When a freestanding sheet of MoSnW2S6Se2 is calculated with WC (remark: doubtful: it includes the strain energy of another functional's geometry), the mixing energy relative to isostructural WMoS3Se and WSnS3Se sheets is 125.3 meV atom⁻¹.

We ran PBE+D3(BJ) on a neutral Te vacancy defect (next to 3 Sn) in SnCdGe2Te2 (R3m, no. 160) (24-site supercell, all Δμ = 0 relative to the elemental phases) and found that its formation energy E_f is 0.95 eV.

We ran DFT-LDA on a (111) slab of diruthenium phosphide (Fm-3m, no. 225) (thickness t = 15.8 Å) (remark: doubtful: it includes the strain energy of another functional's geometry) and found that its surface energy per unit area is 2.24 J/m2.

We ran DFT (PBE) on Tl3Pb (P63/mmc) and found that its average DOS within approximately ±0.2 eV of the Fermi level is 0.489 states/eV per atom.

Experiment gives Co (fcc, Fm-3m) a work function of 5 eV. When the (111) surface of Co (Fm-3m) (10.0 Å film) is calculated with DFT (PBEsol), the work function is 5.20 eV.

When the (11-20) surface of Ge3Si (R3m) (6.0 Å film, hydrogen-capped) is calculated with DFT (PBEsol), the electron affinity is 3.26 eV.

We ran r2SCAN meta-GGA on a Ga-for-Ru substitution in RuLa2CaO6 (R-3, no. 148) (1/4 substitution) and found that its cell length a is 5.901 Å, its c lattice constant is 13.63 Å, its mean distance between the dopant and its 6 nearest neighbours is 2.007 Å and its per-atom volume change ΔV/V0 is -0.218 %.

We ran optB88-vdW on a Fe-for-Co substitution in Ni2CoS4 (Fddd, no. 70) (1/4 substitution) (remark: doubtful: it includes the strain energy of another functional's geometry) and found that its substitution energy E_sub is 0.04 eV.

When Cu substituting for Au in AuSb2 (Pa-3) (1 in 8) is calculated with r2SCAN meta-GGA, the cell length a is 6.693 Å, the mean distance between the dopant and its 6 nearest neighbours is 2.688 Å and the per-atom volume change ΔV/V0 is -1.615 %.

We ran DFT-LDA on MgHgCd2Te4 (I-4) and found that its isotropic aggregate VP is 3.238 km/s, its polycrystalline transverse sound velocity is 1.458 km/s and its elastic Debye temperature θD is 152.3 K.

When the (110) surface of CoPt2Ni (Pmmm) (6.5 Å film) is calculated with DFT (PBE), the average nearest-neighbor distance is 2.604 Å, the slab thickness between the outermost nuclei is 4.324 Å and the minimum distance between any two atoms is 2.591 Å.

We ran r2SCAN+D4 on aluminum chloride (C2/m, no. 12) and found that its electron effective mass is 1.01 m_0.

We ran rSCAN on a (10-10) slab of gallium phosphide (≈10-Å-thick layer) and found that its ionization energy is 5.55 eV.

When the (11-20) surface of MgZn2S2Se (P3m1) (7.8 Å film) is calculated with DFT (PBEsol), the ionization energy is 6.04 eV.

When Ti2ZrC (P63/mmc, no. 194) is calculated with r2SCAN meta-GGA, the average DOS within approximately ±0.4 eV of the Fermi level is 0.731 states/eV per atom.

When NbSeSBr2 (C2/m, no. 12) is calculated with r2SCAN meta-GGA (remark: doubtful: it includes the strain energy of another functional's geometry), the ΔEf is -1.03 eV per atom.